{"compound": "wurtzite-stannite Ag2ZnGeS4", "method": "r2SCAN+rVV10", "density [g/cm³]": 4.74, "energy above competing phases [meV/atom]": 13, "cohesive energy [eV/atom]": 3.51, "expt.": "Ag2ZnGeS4 (tetragonal): density 4.6799 g/cm³ (calculated from X-ray lattice parameters)"}
{"compound": "rutile-type MgH2", "method": "r2SCAN+rVV10", "density [g/cm³]": 1.46, "energy above competing phases [meV/atom]": -274, "cohesive energy [eV/atom]": 2.44, "expt.": "density 1.45 g/cm³, cohesive energy 658.3 kJ/mol (298.15 K, atomisation enthalpy at 298 K)"}